Simulation summary

AlWCN (space group P3m1) / PET-OMat-S (machine-learned potential) / ΔE_f: -0.26 eV atom⁻¹
TlInHfZrO6 (space group Cm) / MACE-MPA-0 (machine-learned potential) / ΔE_f: -2.45 eV atom⁻¹
3R-NbSe2, nanosheet, 1 monolayer / PET-MAD-S 1.6 (machine-learned potential) (remark: doubtful: it includes the strain energy of another functional's geometry) / ΔE_f: -0.96 eV atom⁻¹
ordered LiTa0.75Nb0.25O3 (space group R3, No. 146) / DFT (r2SCAN) / ΔE_f: -2.95 eV atom⁻¹
Y3ErNi4Sb4 (space group P-43m, No. 215) / DFT (PBEsol) / ΔE_f: -0.93 eV atom⁻¹
CdHgSeTe (space group P3m1) / DFT (PBE) / ΔE_f: -0.33 eV atom⁻¹
Al6S7 (space group P21/m, No. 11) / optB88-vdW (remark: doubtful: it includes the strain energy of another functional's geometry) / ΔE_f: -1.11 eV atom⁻¹
AgCuNiSn (space group F-43m) / DFT-LDA (remark: doubtful: it includes the strain energy of another functional's geometry) / ΔE_f: 0.03 eV atom⁻¹